With r²SCAN, we obtain for F interstitial migration in Ti (P63/mmc) (remark: not checked against measurements) a migration energy for three-dimensional diffusion excluding zero-point energy of 1.52 eV and an E_m (3D diffusion, with ZPE) of 1.51 eV.